Simulation summary

Ethanethiol adsorbed on clean W(110) (lateral cell area 1.13 nm², under 10 Pa of gas) was studied in transition-state theory on rev-vdW-DF2//r2SCAN+rVV10 (remark: this method missed its lab check on desorption), where its log10 of the fractional coverage of physisorbed or chemisorbed intact molecules in equilibrium with the gas at 250 °C, not counting reactions equals 0.0.
Within transition-state theory on HSE06-D3(BJ)//r2SCAN+rVV10, MoCl5 adsorbed on a full inhibitor layer of ethanol (bound by EtOH + OH* → C2H5O* + H2O; 5.4 per nm²) on amorphous Al₂O₃ with 7.2 OH/nm² (lateral cell area 1.11 nm², under 10 Pa of gas) (remark: not checked against measurements; one patch of a glass that a learned potential made; the slab has a lower form; with estimated vibrations) is found to have a log10 of the fractional coverage of physisorbed or chemisorbed intact molecules in equilibrium with the gas at 400 °C, not counting reactions of -8.7.
Bis(dimethylamino)dimethylsilane adsorbed on methylated amorphous SiO₂ as a model for SiOCH, with 2.8 Si–CH₃ nm⁻² and 1.4 OH nm⁻² (lateral cell area 1.45 nm², under 10 Pa of gas) was studied in transition-state theory on ωB97M-V//r2SCAN+rVV10 (remark: not checked against measurements; one patch of a glass that a learned potential made; the slab may have a lower form), where its log10 of the fractional coverage of physisorbed or chemisorbed intact molecules in equilibrium with the gas at 250 °C, not counting reactions equals -6.2.
Within transition-state theory on rev-vdW-DF2//r2SCAN+rVV10, RuO4 adsorbed on a full inhibitor layer of iodoethane (bound by EtI → C2H4* + I* + ½ H2; 2.5 per nm²) on clean Ru(0001) (lateral cell area 1.57 nm², under 10 Pa of gas) (remark: not checked against measurements; its electronic state is in doubt; the inhibitors move aside, over an unknown barrier; with estimated vibrations) is found to have a log10 of the fractional coverage of physisorbed or chemisorbed intact molecules in equilibrium with the gas at 250 °C, not counting reactions of 0.0.
Tetrakis(dimethylamido)hafnium adsorbed on a full inhibitor layer of acetic acid (bound by AcOH + OH* → C2H3O2* + H2O; 3.9 per nm²), less one molecule per cell, on amorphous Ta₂O₅ with 4.7 OH/nm² (lateral cell area 1.27 nm², under 10 Pa of gas) was studied in transition-state theory on rev-vdW-DF2//r2SCAN+rVV10 (remark: not checked against measurements; one patch of a glass that a learned potential made; the slab has a lower form; with estimated vibrations), where its log10 of the fractional coverage of physisorbed or chemisorbed intact molecules in equilibrium with the gas at 250 °C, not counting reactions equals -10.4.
Tricarbonyl(2,3-dimethylbutadiene)ruthenium adsorbed on a full inhibitor layer of acetic acid (bound by AcOH → C2H3O2* + ½ H2; 5.6 per nm²), less one molecule per cell, on bare TiN(100) (1.78 nm² cell, gas at 10 Pa) was studied in transition-state theory on r2SCAN+rVV10 (remark: not checked against measurements; with estimated vibrations), where its log10 of the fractional coverage of physisorbed or chemisorbed intact molecules in equilibrium with the gas at 250 °C, not counting reactions equals -4.6.
Within transition-state theory on HSE06-D3(BJ)//r2SCAN+rVV10, (1,3-cyclohexadiene)(p-cymene)ruthenium adsorbed on a full inhibitor layer of acetylacetone (enol) (bound by Hacac + NH2* → C5H7O2* + NH3; 3.4 per nm²) on amorphous Si₃N₄ surface with 4.3 NH₂ nm⁻² and 4.3 NH nm⁻² (lateral cell area 1.16 nm², under 10 Pa of gas) (remark: not checked against measurements; one patch of a glass that a learned potential made; the slab has a lower form; with estimated vibrations) is found to have a log10 of the fractional coverage of physisorbed or chemisorbed intact molecules in equilibrium with the gas at 250 °C, not counting reactions of -7.8.
H2O adsorbed on a full inhibitor layer of butylamine (bound by BuNH2 + OH* → C4H10N* + H2O; 4.2 per nm²) on amorphous HfO₂ with 6.7 OH/nm² (lateral cell area 1.19 nm², under 10 Pa of gas) was studied in transition-state theory on ωB97M-V//r2SCAN+rVV10 (remark: r2SCAN+rVV10 missed its lab check on layers' densities and losses; one patch of a glass that a learned potential made), where its log10 of the fractional coverage of physisorbed or chemisorbed intact molecules in equilibrium with the gas at 250 °C, not counting reactions equals -5.6.
RuO4 adsorbed on a full inhibitor layer of iodoethane (bound by EtI → C2H5* + I*; 2.7 per nm²), less one molecule per cell, on clean Cu(111) (lateral cell area 1.48 nm², under 10 Pa of gas) was studied in transition-state theory on r2SCAN+rVV10 (remark: not checked against measurements; with estimated vibrations), where its log10 of the fractional coverage of physisorbed or chemisorbed intact molecules in equilibrium with the gas at 250 °C, not counting reactions equals 0.0.
MoO2Cl2 adsorbed on a full inhibitor layer of pyridine (bound by pyridine → C5H4N* + H*; 3.8 per nm²) on bare C54-TiSi2(001) (1.57 nm² cell, gas at 10 Pa) was studied in transition-state theory on optB88-vdW//r2SCAN+rVV10 (remark: not checked against measurements; it binds more strongly between the inhibitors; the adsorbed precursor is ionized, so this holds only at about one per cell; the slab has a lower form; with estimated vibrations), where its log10 of the fractional coverage of physisorbed or chemisorbed intact molecules in equilibrium with the gas at 400 °C, not counting reactions equals -3.3.
MoCl5 adsorbed on a full inhibitor layer of acetylacetone (enol) (bound by Hacac → C5H7O2* + ½ H2; 3.3 per nm²), less one molecule per cell, on clean Mo(110) (lateral cell area 1.54 nm², under 10 Pa of gas) was studied in transition-state theory on optB88-vdW//r2SCAN+rVV10 (remark: not checked against measurements; with estimated vibrations), where its log10 of the fractional coverage of physisorbed or chemisorbed intact molecules in equilibrium with the gas at 400 °C, not counting reactions equals 0.0.